According to DFT-r2SCAN, tetragonal SrCaCu4O4 (I-4m2) (+4.5% shear, axes [100] and [001]) has a calculated E_gap of 1.9 eV. According to DFT-PBEsol, tetragonal Fe4Pt (I4/m) (all spins aligned parallel) has a calculated E_gap of 0.0 eV. According to HISS, orthorhombic KNp2S6 (Immm) has a calculated E_gap of 0.0 eV. According to DFT-HSE06, rhombohedral In5Al2N3Sb4 (R3m) has a calculated E_gap of 0.0 eV. At the DFT (LDA) level, cubic Rb3RhH6 (Fm-3m) (at a pressure of 6 GPa) shows a calculated E_gap of 3.2 eV. At the evGW0@r²SCAN level, wurtzite zinc(II) selenide (P63mc) (uniaxial strain ε = -2.25% along [1-100]) shows a calculated E_gap of 2.7 eV. As measured, unstrained ZnSe (wurtzite, P63mc) has a band gap of 2.8 eV (0 K, direct). According to LDA+SOC, orthorhombic Li2Al (Cmcm) (in the unit cell of Ti2Al) has a calculated E_gap of 0.0 eV. At the r²SCAN+D3(BJ) level, In2Al3PAs4 (Imm2) (+1% biaxial strain in the (001) plane) shows a calculated E_gap of 1.6 eV. At the HSE03 level, Co2Pt2Cu3 (C2/m) (+0.75% biaxial strain in the (001) plane) shows a calculated E_gap of 0.0 eV. According to DFT-PBEsol, monoclinic HfTa2TiO8 (P2/m) (at a pressure of 7.5 GPa) has a calculated E_gap of 0.0 eV. At the DFT (LDA) level, trigonal VMoSiC3 (P3m1) shows a calculated E_gap of 0.0 eV. At the MS2 level, trigonal As2SbTe3 (P-3m1) shows a calculated E_gap of 0.0 eV. At the DFT (LDA) level, orthorhombic Mg2Cd2ZnS5 (Imm2) shows a calculated E_gap of 1.7 eV. According to HLE16, monoclinic In2ZrSe3 (P21/m) (-1.2% (010) biaxial strain) (remark: doubtful: so small a gap may close between the k-points) has a calculated E_gap of 0.0 eV. At the HSE03 level, NbW5Mo (Fmm2) shows a calculated E_gap of 0.0 eV. According to SCAN, monoclinic MgSnCSe (C2) has a calculated E_gap of 0.6 eV. According to HISS, VCu (P4/mmm) (on the lattice of VNi) has a calculated E_gap of 0.0 eV. At the DFT-HSE06 level, trigonal Au4Ga3P3 (P3m1) shows a calculated E_gap of 0.0 eV. According to DFT-HSE06, trigonal CuCoRhF6 (P312) (all spins aligned parallel) (remark: doubtful: differences from other cells or methods may come from unequal k-meshes, smearings or other settings) has a calculated E_gap of 1.5 eV. According to DFT-HSE06, MgAgAlSe3 (Cm) (-3% uniaxial strain along [010]) has a calculated E_gap of 1.8 eV. According to OFR2, orthorhombic Cr2B3 (Cmcm) (+3.6% shear, axes [100] and [001]) has a calculated E_gap of 0.0 eV. At the DFT-HSE06 level, tetragonal AsVO4 (I41/a) shows a calculated E_gap of 2.2 eV. At the DFT-HSE06 level, Ga4P3As (R3m) shows a calculated E_gap of 2.0 eV. Experiment gives GaP0.75As0.25 (alloy, F-43m) a band gap of 2.12 eV (300 K, indirect, single-crystal epitaxial film, optical measurement). According to HSE06+D3, triclinic C14H4S12 (P-1) (uniaxial strain ε = +1% along [010]) has a calculated E_gap of 2.1 eV. At the DFT-HSE06 level, Zn2In2As2SeS (Pm) (+2.25% shear strain between [100] and [010]) shows a calculated E_gap of 0.9 eV. At the DFT-PBEsol level, monoclinic HfNbCrN3 (C2/c) shows a calculated E_gap of 0.0 eV. According to DFT-PBEsol, tetragonal Ir12Co2Ni (I4/m) (-0.8% (001) biaxial strain) has a calculated E_gap of 0.0 eV. At the mBJ level, MgCd7SeTe7 (Pmm2) shows a calculated E_gap of 1.8 eV. According to DFT (LDA), orthorhombic TaNiGa (Cmcm) (-3% (010) biaxial strain) has a calculated E_gap of 0.0 eV. According to DFT-HSE06, tetragonal Rb2CsNbO4 (I-4) has a calculated E_gap of 4.7 eV. At the r²SCANh level, orthorhombic Sn2Ge3Se2Te3 (Imm2) (uniaxial strain ε = +3% along [001]) shows a calculated E_gap of 0.4 eV. According to DFT-HSE06, tetragonal PuRh2Si2 (I4/mmm) (+2% (100) biaxial strain) (remark: not the ground state) has a calculated E_gap of 0.0 eV.